Simulation summary

When a CuInP2S6-type monolayer of CuBiP2Se6 at the transition state of uniform reversal with its dipole opposite to the polar form's (the polar form is taken with its dipole pointing up, in an applied vertical field D/ε0, positive upward, atoms held fixed) is calculated with DFT-LDA (remark: not checked against measurements), the energy relative to its polar form at -2 V/nm is 17.19 meV per 10-atom cell, the energy relative to its polar form at -1 V/nm is 26.85 meV per 10-atom cell, the energy relative to its polar form at -0.4 V/nm is 32.69 meV per 10-atom cell, the energy relative to its polar form at 0 V/nm is 36.61 meV per 10-atom cell, the energy relative to its polar form at 0.4 V/nm is 40.54 meV per 10-atom cell and the energy relative to its polar form at 1 V/nm is 46.46 meV per 10-atom cell.